DFT results

When ZnCu2SiTe2S2 (space group C2) is calculated with a search for other structures (r²SCAN, from learned potentials' guesses), the ΔE from this crystal to the lowest-energy alternative found by structure search is -13 meV per atom.
We ran AMSET without the carriers' screening of phonons (r²SCAN's bands fitted to HSE06's, with spin-orbit coupling) on sulvanite-type Cu3VTe4 (space group P-43m) and found that its μn at 600 K from AMSET is 33 cm2/V·s, its maximum n-type power factor at 600 K (AMSET) is 56.0 μW/(cm K²), its thermoelectric power from AMSET for 10¹⁹ electrons/cm³ at 600 K is -530 uV/K, its peak n-type ZT at 600 K with an assumed lattice thermal conductivity is 1.56, its μe (AMSET, 600 K, second-best axis) is 33 cm2/V·s and its inverse electron lifetime due to polar phonons in the impurity-free crystal at 600 K is 35.5 per ps.
We ran r²SCAN+rVV10 on Ga2Se5 (space group I4/m) (gap: HSE06, wavelength: 589, thickness: 500) and found that its calculated Kane parameter Ep for the transition across the lowest direct bandgap is 2.19 eV.
We ran PBEsol on YLi4As2 (space group R-3m) and found that its ΔEf is -0.87 eV per atom.
When SnCuY3Se7 (space group P63) is calculated with strained cells' stresses (r²SCAN+rVV10), the AMSET input longitudinal modulus is 91 GPa.
When ferroelectric orthorhombic HfO2 is calculated with r2SCAN, the largest principal value of the r2SCAN BTE lattice thermal conductivity tensor at room temperature is 12.35 W/mK.
We ran G0W0@r²SCAN on Rb2BaC2O6 (space group R-3m) (start: r²SCAN) and found that its minimum direct band gap Eg (G0W0 on r2SCAN) is 6.76 eV and its offset of the smallest direct gap above the band gap in G0W0 starting from r2SCAN is 0.00 eV.
We ran r2SCAN on the (101) facet of CoHf2 (space group I4/mcm) and found that its vacuum work function is 3.86 eV.
When Pb2PoTe (space group R-3m) is calculated with r²SCAN+rVV10, the net magnetization is 0.00 μB/atom.
We ran r²SCAN+DMFT at 600 K with no U on the anions, paramagnetic, from the conductivity under 0.5 eV on TiSc4N5 (space group I4/m) (double counting: following, bands: r2scan, kelvin: 600, wavelength: 5000) and found that its ħω_p (DMFT, σ(ω) integrated from 0 to 0.5 eV) is 4.17 eV.
When ZrFe3 (space group P63/mmc) is calculated with r2SCAN, the bulk modulus B is 148 GPa.
We ran r2SCAN on Al2V3O (space group P4132) and found that its shear modulus μ is 109 GPa and its Young's modulus of elasticity is 260 GPa.